{"compound": "Sr₂IrCu₃Ga₄", "space_group": "P-4m2", "system": "neutral xenon interstitial, 30-atom supercell, elemental reference states", "method": "HSE06", "remark": "doubtful: it includes the strain energy of another functional's geometry", "E_f [eV]": 5.8}
{"compound": "MoPt₂Si₃", "space_group": "Pmc2₁", "system": "neutral antisite platinum on the silicon sublattice (next to 4 Mo and 2 Pt), 24-atom supercell, elemental reference states", "method": "r²SCAN", "E_f [eV]": 2.6}
{"compound": "In₃SbSe₂", "space_group": "I4/mmm", "system": "neutral interstitial selenium, 30-atom supercell, elemental reference states", "method": "r²SCAN", "remark": "doubtful", "E_f [eV]": 1.5}
{"compound": "Au4Ag7Sb", "space_group": "C2/m", "system": "neutral Ag vacancy (site 1 of 4), 36-atom cell, from the pure elements", "method": "MACE-MPA-0 (machine-learned potential)", "E_f [eV]": 0.7}
{"compound": "Co2NiCuAl4", "space_group": "Amm2", "system": "neutral Cu-on-Ni antisite, 32-atom cell, from the pure elements", "method": "r²SCAN", "E_f [eV]": 0.8}
{"compound": "UNi₂P₂", "space_group": "I4/mmm", "system": "neutral vacancy on the phosphorus sublattice, 25-atom supercell, elemental reference states", "method": "PBEsol", "E_f [eV]": 2.6}
{"compound": "ordered Hf₀.₅Zr₀.₅S₀.₂₅Se₁.₇₅", "space_group": "P3m1", "system": "neutral vacancy on the sulfur sublattice, 48-atom supercell, elemental reference states", "method": "r2SCAN+D3(BJ)", "E_f [eV]": 4.4}
{"compound": "CeCo12B6", "space_group": "R-3m", "system": "neutral B-on-Co antisite (3-fold site), 38-atom cell, from the pure elements", "method": "PBEsol", "E_f [eV]": 1.1}
{"compound": "ZrCo5", "space_group": "F-43m", "system": "neutral Co-on-Zr antisite, 24-atom cell, Co-rich", "method": "PBEsol", "E_f [eV]": 1.6}
{"compound": "Ti₆NiAl₂", "space_group": "P-62m", "system": "neutral vacancy on the titanium sublattice (14-fold site), 27-atom supercell, elemental reference states", "method": "PET-OMat-S (machine-learned potential)", "E_f [eV]": 2.4}
{"compound": "ordered BaIn₂Ge₀.₅Sn₁.₅", "space_group": "P-4m2", "system": "neutral antisite indium on the tin sublattice (5-fold site), 30-atom supercell, elemental reference states", "method": "PBEsol", "E_f [eV]": 0.0}
{"compound": "Fe₈Ga", "space_group": "I4/mmm", "system": "neutral antisite gallium on the iron sublattice (14-fold site), Ga-rich limit, 27-atom supercell", "method": "PET-OMat-S (machine-learned potential)", "E_f [eV]": -0.2}
{"compound": "Cd₅ZnSe₅Te", "space_group": "Pmm2", "system": "neutral vacancy on the selenium sublattice (site 4 of 5), 24-atom supercell, elemental reference states", "method": "LDA", "E_f [eV]": 2.6}
{"compound": "Ba₃Pt₇B₂", "space_group": "C2/m", "system": "neutral vacancy on the platinum sublattice (13-fold site), 36-atom supercell, elemental reference states", "method": "r2SCAN+SOC", "remark": "doubtful: it includes the strain energy of another functional's geometry", "E_f [eV]": 1.8}
{"compound": "Y₈Ru", "space_group": "P-62m", "system": "neutral vacancy on the yttrium sublattice (14-fold site), Y-rich limit, 27-atom supercell", "method": "SCAN+rVV10", "remark": "doubtful: it includes the strain energy of another functional's geometry", "E_f [eV]": 2.7}
{"compound": "Y₂Sc₂Ge₂N", "space_group": "I4/mmm", "system": "neutral antisite yttrium on the scandium sublattice, 35-atom supercell, elemental reference states", "method": "vdW-DF-cx", "remark": "doubtful: it includes the strain energy of another functional's geometry", "E_f [eV]": 0.7}
{"compound": "Pt₅NiGe₃", "space_group": "Cm", "system": "neutral vacancy on the germanium sublattice (next to 2 Ni and 7 Pt), 27-atom supercell, elemental reference states", "method": "PET-MAD-S 1.6 (machine-learned potential)", "E_f [eV]": 1.9}
{"compound": "Ba₅In₂Sn", "space_group": "Fmmm", "system": "neutral antisite tin on the indium sublattice (site 1 of 2), 32-atom supercell, elemental reference states", "method": "PET-MAD-S 1.6 (machine-learned potential)", "E_f [eV]": -0.8}
{"compound": "YAgS₂", "space_group": "Pnma", "system": "neutral vacancy on the yttrium sublattice, 32-atom supercell, elemental reference states", "method": "HSE06", "remark": "doubtful: it includes the strain energy of another functional's geometry", "E_f [eV]": 9.0}
{"compound": "Mg6GaSn", "space_group": "P4/mmm", "system": "neutral C interstitial, 32-atom cell, from the pure elements", "method": "r2SCAN+SOC", "E_f [eV]": 0.3}
{"compound": "Ba₃Zn₄Si₄", "space_group": "Immm", "system": "neutral antisite silicon on the zinc sublattice (4-fold site), 33-atom supercell, elemental reference states", "method": "PBEsol", "E_f [eV]": 0.4}
{"compound": "cubic perovskite TlMnCl₃", "system": "neutral lithium interstitial, 30-atom supercell, elemental reference states", "method": "r2SCAN+rVV10", "E_f [eV]": 0.3}
{"compound": "Y3PO3", "space_group": "P-1", "system": "neutral P vacancy, 28-atom cell, from the pure elements", "method": "SevenNet-0+D3(BJ) (machine-learned potential)", "E_f [eV]": 3.3}
{"compound": "Zr3Pd3Zn2Al", "space_group": "Amm2", "system": "neutral Pd interstitial, 27-atom cell, from the pure elements", "method": "r²SCAN", "E_f [eV]": 1.1}
{"compound": "Sc₂Ag₃", "space_group": "I4/mmm", "system": "neutral nitrogen interstitial, Sc-rich limit, 25-atom supercell", "method": "OFR2", "remark": "doubtful: it includes the strain energy of another functional's geometry", "E_f [eV]": -2.0}
{"compound": "GaAl₅N₅P", "space_group": "Cm", "system": "neutral vacancy on the nitrogen sublattice (site 4 of 5), 36-atom supercell, elemental reference states", "method": "r²SCAN", "E_f [eV]": 6.0}
{"compound": "Ni₂AgAl₃", "space_group": "P3m1", "system": "neutral vacancy on the nickel sublattice (6-fold site), 24-atom supercell, elemental reference states", "method": "mBEEF", "remark": "doubtful: it includes the strain energy of another functional's geometry", "E_f [eV]": 1.7}
{"compound": "CeOsSi₃", "space_group": "I4mm", "system": "neutral vacancy on the cerium sublattice, 25-atom supercell, elemental reference states", "method": "MACE-MPA-0 (machine-learned potential)", "E_f [eV]": 4.3}
{"compound": "ZrRh₃Zn₂", "space_group": "P-3m1", "system": "neutral antisite zinc on the zirconium sublattice, 36-atom supercell, elemental reference states", "method": "LDA", "remark": "doubtful: it includes the strain energy of another functional's geometry", "E_f [eV]": 1.9}
{"compound": "Ta2Ru3", "space_group": "I4/mmm", "system": "neutral Ta vacancy, 25-atom cell, Ru-rich", "method": "OFR2", "remark": "doubtful: it includes the strain energy of another functional's geometry", "E_f [eV]": 2.5}
{"compound": "La2ScPt4Ga3", "space_group": "P-4m2", "system": "neutral Pt vacancy (site 3 of 3), 30-atom cell, from the pure elements", "method": "r²SCAN", "E_f [eV]": 3.0}
{"compound": "HfPt₄Se₁₀", "space_group": "P-3m1", "system": "neutral vacancy on the selenium sublattice (site 2 of 5), 45-atom supercell, elemental reference states", "method": "r2SCAN+D3(BJ)", "E_f [eV]": 2.0}